formula & symmetry & system & functional & remark & result \\
\hline
amorphous InGaZnO_x (In/Ga/Zn molar ratio 1/3/2) & - & O atom (bonded to 3 Ga; 2.90 Å from the defect) at an O vacancy (charge 0; the missing O was bonded to 1 In and 2 Ga; nearest metals Ga at 1.8 Å, In at 1.8 Å, Ga at 2.8 Å, Ga at 3.3 Å and Zn at 3.3 Å) & HSE06 on r2SCAN geometries & such values missed their lab check; a learned potential made the glass & ¹⁷O C_Q 5.32 MHz \\
H/Ge(111) at a coverage of one H on every top-layer Ge atom & - & etch step (*Ge)SiH2F → *GeF + SiH2(g) (SiH2 leaving), 1.25 nm² slab model & RPBE//r2SCAN+rVV10 & r2SCAN+rVV10 missed its lab check on desorption; other bonds change too & reaction energy E_rxn with the separated products as the final state 3.17 eV \\
AlSc & Pm-3m & iridium dopant on a scandium site (IrSc), chemical-potential range limited by precipitation of the pure elements or by vacancies forming spontaneously, without other compounds as competing phases & DFT-r2SCAN & not checked against measurements; may not be converged with the cell's size & Ir impurity formation energy in the Sc-rich limit, referenced to bulk Ir -0.24 eV; Ir impurity formation energy in the Al-rich limit, referenced to bulk Ir -1.23 eV \\
interstitial H in amorphous In-W oxide (In:W = 14:1) & - & 156-atom sample no. 3, Fermi level at the conduction band minimum, against ½H2 & HSE06 (relaxed in HSE06) & a learned potential made the glass; not checked against measurements & formation energy at the most stable site in charge state +1 -1.52 eV; formation energy at the most stable site in charge state -1 (hydride only at charge -1) 0.91 eV; minimum formation energy across sites in the -1 charge state (O–H configuration with two electrons trapped nearby) 0.33 eV \\
gas-phase TS connecting RuOF4 + (CH3)3CNH2 with RuO((CH3)3CNH)F3 + HF by protolysis & - & along the singlet reaction coordinate & ωB97X-D3(BJ) & - & imaginary frequency magnitude 742 cm-1; Hirshfeld charge of the first reactant fragment -0.21 e \\
o-hafnia & Pca21 & fluorine–titanium defect pair (FO–TiHf), charge 0, spin 1/2, on the O site with 3 Hf at a mean 2.10 Å, about C1 symmetry, nucleus: O with 1 Ti at 2.10 Å and 3 Hf at 2.12 to 2.23 Å, 2.1 Å from the atom with the most spin & r2SCAN on HSE06 geometries & the electron may be partly the host's own & oxygen-17 quadrupole coupling constant (QCC) -0.97 MHz; Voronoi atomic spin population ρ 0.017 electrons \\
SiH4 adsorbed on the (110) face of molybdenum already covered with 2.3 cyclopentadienyl ligands per square nanometer & - & lateral cell area: 1.75 nm² & RPBE//rev-vdW-DF2 & the same calculation in rev-vdW-DF2 missed its lab check on clean surfaces; an adsorbed state may be short-lived; it may split as it lands & E_ads (negative if bound) -1.52 eV \\
parallel bilayer of WGe2N4 in AbBcBbA AbBcBbA stacking & - & atomic planes listed from the bottom, A/B/C for anions and a/b/c for cations & DFT (LDA) & not checked against measurements & E − E(AbBcBbA BcCaCcB) 54.31 meV per unit cell; van der Waals gap (distance between facing atomic planes) 3.573 angstrom \\
β-Si3N4(0001) with NH2 and NH coverages of 6.0 and 6.0 nm⁻² & - & band of the umbrella of CH3 bonded to C (2 modes per cell) at the reacting site after the step Ru(dmbd)(CO)3 → Ru(dmbd)(CO)2* + CO (dmbd = 2,3-dimethylbutadiene), A_cell = 1.5 nm² & r2SCAN+rVV10 & such values missed their lab check in r2SCAN+rVV10; the product may have lower forms & intensity-weighted band center in the harmonic approximation 1391 cm-1 \\
interstitial C near the interface of nitrided SiO2 on 4H-SiC(11-20) & - & 0.9 Å into the amorphous SiO2 from interface 2, bonded to 1 N at charge +2, bonded to 1 H + 1 O + 2 Si at charge -2, Fermi level at the VBM of 4H-SiC, against graphite & DFT-r2SCAN & one site in one model; the defect moves or rebonds away from this site; not checked against measurements & E^f (q = -1) 6.81 eV \\
amorphous Ga-Zn oxide (Ga:Zn = 1:1) & - & Ga atom (bonded to 5 O; 3.95 Å from the defect) at interstitial H (charge -1; as a hydroxyl; nearest metals Zn at 2.4 Å, Ga at 2.5 Å, Ga at 2.6 Å, Zn at 2.7 Å and Ga at 3.0 Å) & DFT-r2SCAN & such values missed their lab check; a learned potential made the glass; metals trap two of the electrons; includes a lasting rearrangement of the glass & gallium-71 quadrupolar coupling C_Q -17.2 MHz; electric-field-gradient (EFG) asymmetry η 0.73 \\
α-quartz SiO2(0001) with 9.7 geminal silanols per nm² & - & etch step (*O)SiF3 + SF4(g) → *OSF3 + SiF4(g) (SF4 breaking the last Si-O back bond; once the site has reacted with 1 HF), 1.44 nm² cell & r2SCAN+rVV10 & not checked against measurements; a better way to the gas may need less & energy required to desorb the volatile reaction product 0.19 eV \\
AlN(10-10) passivated with one NH2 group on every outermost Al and one H atom on every outermost N & - & band of the symmetric N-H stretch of weakly hydrogen-bonded NH2 bonded to Al and Hf (one mode per cell) at the reacting site after the step N-H* + Hf(NMe2)4 → N-Hf(NMe2)3* + HNMe2, A_cell = 0.9 nm² & r2SCAN+rVV10 & not checked against measurements; noisy force constants; the product may have lower forms & infrared band strength per cell for out-of-plane polarisation 1.1 km/mol \\
thermal ALD of RuSi on Ru/Si-terminated CsCl-type RuSi(110) from RuH2(PF3)4, then Si3H8 & - & doses: 10 Pa for 2 s then 100 Pa for 10 s, with 5 s purges & a mean-field microkinetic model on optB88-vdW//rev-vdW-DF2 (worse than guessing on published processes) & this model missed its lab check; growth from the precursor alone may be false; unlimited, CVD-like growth from an endless supply of gas, off the film's composition, with solid SiP favoured; not yet steady & net areal density of Ru atoms added per cycle at 200 °C 0.86 atoms/nm²; net areal density of Si atoms added per cycle at 200 °C 1.3 atoms/nm² \\
the first transition state in the aqueous cleavage of the Si-N bond of SiCl(OH)2-NHSiH3 (a cluster model of nitride with leftover Cl) by OH⁻ with N(CH3)4⁺ & - & 3 further explicit waters, etchant at 1 mol/L, its parts already together, associative path; at this point: Si-O forms and H transfer & ωB97M-V/SMD//B3LYP-D4 & - & Wiberg bond index (WBI) for the Si-N bond to the departing group 0.78; IAO atomic charge at the Si centre 1.71 e; IAO atomic charge on the departing N atom -1.20 e; forming-bond Si–O Wiberg index 0.10 \\
gaseous Zr(NH2)3 & - & name: triamidozirconium & G0W0@ωB97X-D3(BJ)//ωB97X-D3(BJ) & not checked against measurements & ionisation energy of occupied level 7, counted from the highest, degenerate levels grouped 25.4 eV; ionisation energy of occupied level 8, counted from the highest, degenerate levels grouped 35.1 eV; ionisation energy of occupied level 9, counted from the highest, degenerate levels grouped 36.0 eV \\
gas-phase dissociative electron attachment e⁻ + LaH(OEt)2 → LaH(OEt)⁻ + OEt & - & - & PBE0-D3(BJ)//ωB97X-D3(BJ) & not checked against measurements; a structure keeps a stray imaginary mode & 0 K thermochemical threshold energy 3.94 eV \\
AlGaSb2 & P-4m2 & manganese dopant on a gallium site (MnGa), ordered alloy & r2SCAN+rVV10 & - & unpaired electron count at charge 0 4; unpaired electron count at charge -1 5; Mn local moment for q = 0 (PAW sphere) 4.15 μB; Mn local moment for q = -1 (PAW sphere) 4.24 μB \\
a single Cl adatom on bare rutile TiO2(110) & - & - & r2SCAN+rVV10 & depends on the slab's thickness & closest O separation at the diffusion saddle point (lowest-barrier hop) 2.35 angstrom; height above the topmost atom of the clean surface at the saddle point of the lowest-barrier hop 0.95 angstrom; Bader charge at the saddle point of the lowest-barrier hop -0.29 e; abs(μ_spin) on the adatom (Hirshfeld, easiest-hop saddle) 0.55 μB \\
the aqueous cleavage of the Ge-O bond of Ge(OH)3-OGe(OH)3 (a cluster model of GeO2) by H3PO4 & - & 2 further explicit waters, etchant at 1 mol/L, associative path & PBE0-D3(BJ)/SMD//B3LYP-D4 & this method missed its lab check; the change with temperature is unreliable & log10 k (Eyring, per bond, k in s⁻¹, 80 °C, 1 M etchant) 6.7; log10 k (Eyring, per bond, k in s⁻¹, 160 °C, 1 M etchant) 5.7 \\
N-Si2Ga dangling bond near the polar Al0.25Ga0.75N/Si3N4 interfaces & - & 1.5 Å into the amorphous Si3N4 from interface 1, the metal face, (0001), of Al0.25Ga0.75N against Si3N4, total charge 0, reaction: N-H + H′2 → N-H′ + HH′ & r2SCAN + harmonic transition-state theory & one path at one site in one model; only H's modes are counted; no tunnelling; not checked against measurements & hydrogen/deuterium rate ratio of the forward reaction at 125 °C 3.1; hydrogen/deuterium rate ratio of the forward reaction at 400 °C 2.4; kinetic isotope effect on the reverse rate constant, k_H/k_D, at 125 °C 3.1; kinetic isotope effect on the reverse rate constant, k_H/k_D, at 400 °C 2.4 \\
diffusion of the pair of substitutional Sb and a vacancy on Si sites along the coincidence interface of tetragonal MoSi2(110) with Ti-terminated TiN(111) & - & 4:9 lattice match, 0.1° rotation, strains of 0.9% and 0.6% in TiN & DFT-PBEsol & the same calculation in r2SCAN missed its lab check; an idealized interface & energy of the defect at the boundary minus that of the same defect in bulk MoSi2 -1.30 eV \\
the aqueous oxidation of the Si-H bond of SiH(NH2)2-H (a cluster model of hydrogen-rich nitride or polysilazane) by HO2⁻ & - & 3 further explicit waters, etchant at 1 mol/L, multistep oxidation & ωB97M-V/SMD//B3LYP-D4 & this method missed its lab check; probably overstates the barrier, as another protonated group would leave first; probably too high, as this functional overestimates saddles with a long O-O bond & gas-phase electronic contribution to the activation free energy at 25 °C 59.3 kJ/mol; solvation part of ΔG_act (continuum model, T = 25 °C) 24.8 kJ/mol; vibrational zero-point term in the activation Gibbs energy at T = 25 °C -10.4 kJ/mol; thermal enthalpy term ΔH‡_therm of the Gibbs energy of activation at 25 °C 0.7 kJ/mol; −TΔS‡ at 25 °C -1.0 kJ/mol \\
amorphous InGaZnO_x (In/Ga/Zn molar ratio 3/2/1) & - & H atom (of a hydroxyl; nearest O at 0.984 and 1.80 Å; its O has Ga at 1.99 Å (which has 5 O), Ga at 2.04 Å (6 O)) at interstitial H (charge -1; as a hydroxyl; nearest metals Zn at 2.4 Å, Ga at 2.4 Å, Ga at 2.5 Å, Ga at 2.7 Å and In at 2.9 Å) & LAK on r2SCAN geometries & such values missed their lab check, which had only other elements; a learned potential made the glass; metals trap two of the electrons, and in HSE06 such forms are almost never as stable as charge +1; includes a lasting rearrangement of the glass & quadrupolar coupling C_Q(²H) 0.226 MHz; electric-field-gradient (EFG) asymmetry η 0.01 \\
water-induced Si–Si bond scission in the SiF3-SiH2SiH3 cluster model of silicon in aqueous solution & - & associative mechanism, in pure water, 3 extra water molecules treated explicitly & ωB97M-V/C-PCM//B3LYP-D4 & this method missed its lab check & free energy of the pre-reaction complex with respect to the isolated reactants at 25 °C 22.8 kJ/mol; activation free energy ΔG‡ from the isolated reactants to TS1 at 25 °C (H transfer with formation of the Si-O bond) 52.6 kJ/mol; ΔG(INT) vs. separated reactants (adduct, 25 °C) 23.4 kJ/mol; free energy of the second transition state (Si–Si bond breaking, 3 hydrogen transfers) with respect to the isolated reactants at 25 °C 101.6 kJ/mol; relative free energy of the product complex (PC) at 25 °C, with the sum of the isolated reactants set to zero -78.4 kJ/mol \\
Ag(111) (clean surface) & - & ordered monolayer of the thiol C6HF5S (R-SH → RS* + ½ H2, R = pentafluorophenyl), areal density 3.47 nm⁻², 2-molecule supercell & r2SCAN+rVV10 on rev-vdW-DF2 geometries & not checked against measurements; without the metal adatoms that real thiolates bind & average reaction energy per adsorbate (uncoated surface and gas as reference, negative = favourable) -1.31 eV \\
amorphous oxide of In and Ga in the atomic ratio 1:5 & - & Ga atom (bonded to 4 O at 1.79 to 1.87 Å), undefected host, quenched structure no. 8 & HSE06 on r2SCAN geometries & such values missed their lab check; a learned potential made the glass & gallium-71 quadrupolar coupling C_Q -28.4 MHz \\
amorphous oxide of In and Ga in the atomic ratio 2:1 & - & Ga atom (bonded to 5 O at 1.88 to 2.10 Å), undefected host, quenched structure no. 5 & HSE06 on r2SCAN geometries & such values missed their lab check; a learned potential made the glass & gallium-71 quadrupolar coupling C_Q -17.0 MHz \\
solid phase of Os3(CO)9Se2 & - & molecular solid, P-1, 2 f.u. per primitive cell & rev-vdW-DF2 & this method missed its lab check on differences between like compounds; probably too high, as the crystal has no thermal expansion or disorder & ΔS_sub(298 K, 1 bar) 258 J/(mol K) \\
c-indium(III) oxide & - & silver dopant on an indium site (AgIn), charge +1, spin 1/2, on the In site with 6 O at a mean 2.18 Å, about Ci symmetry, nucleus: Ag with 6 O at 2.04 to 2.24 Å, part of the defect and with the most spin & PBEsol on HSE06 geometries & transition-metal guests' couplings missed their lab check; the orbital term is left out, and may be large & axial component b of the ¹⁰⁷Ag hyperfine tensor (A_∥ = A_iso + 2b) -19.2 MHz \\
amorphous oxide of In and Zn in the atomic ratio 1:2 & - & O atom (neighbours In at 2.04 Å (which has 5 O), In at 2.10 Å (6 O), In at 2.20 Å (5 O), Zn at 2.40 Å (5 O)), no defects, quench #4, broadening = 1 eV, energy calibrated to expt. ZnO peak & LAK with a full core hole on r2SCAN geometries & such values missed their lab check; a learned potential made the glass & E_peak (O K-edge XAS, peak 5 of 5) 545.1 eV \\
amorphous InGaZnO_x (In/Ga/Zn molar ratio 1/1/4) & - & Zn atom (bonded to 5 O; to 4 O without the defect; 2.66 Å from the defect) at interstitial H (charge -1; as a hydroxyl; nearest metals Zn at 2.3 Å, Zn at 2.7 Å, Zn at 2.7 Å, Ga at 2.8 Å and In at 2.8 Å) & DFT-r2SCAN & not checked against measurements; a learned potential made the glass; metals trap two of the electrons, and in HSE06 such forms are almost never as stable as charge +1; includes a lasting rearrangement of the glass; without the cell's charged background, about 0.2 eV higher per unit of positive charge; with the core hole its sign may differ & Zn 1s BE shift (initial state only) vs. mean Zn BE of the defect-free film 0.15 eV; Zn 1s binding energy shift without final-state effects, relative to the same atom in the absence of the defect 0.14 eV \\